1. BFe6Ga2 [#225], (111) surface plane: r²SCAN electron work function 4.68 eV
2. Ni2SbTe2 [#194], (0001) surface plane, no spin: r²SCAN+rVV10 electron work function 4.88 eV
3. GeRhSc [#62], (201) surface plane: r²SCAN electron work function 3.95 eV
4. MoPd4 [#166], (0001) surface plane: r²SCAN electron work function 5.37 eV
5. YZrNi8B2 [P6/mmm], (11-22) surface, no spin: r²SCAN electron work function 4.25 eV
6. Ge4Lu3 [#63], (010) surface plane: r²SCAN electron work function 3.46 eV
7. Er2FeIr3 [P63/mmc], (10-10) surface: r²SCAN electron work function 3.67 eV
8. CaGa2GeZn [#119], (112) surface plane: r²SCAN+rVV10 electron work function 3.95 eV
9. AsTe2Zr2 [#166], (0001) surface plane: r²SCAN+D4 electron work function 5.02 eV
10. C40 VSi2 [P6422], (11-20) surface: r²SCAN electron work function 4.30 eV [expt.: VSi2 (P6222): work function 3.2 eV (298 K)]
11. Ta3Ni7 [P-1], (21-3) surface, no spin: r²SCAN electron work function 4.81 eV
12. Ag2Mg10Y [#69], (021) surface plane: r²SCAN electron work function 3.67 eV